Simulation summary

- rhombohedral Sn₃Pt₃La₂Ba (#155): PBEsol (remark: doubtful: the cell and its end members may not have kept one structure) energy relative to the composition-weighted average of BaPtSn and LaPtSn in their P6̄m2 forms 35.66 meV/atom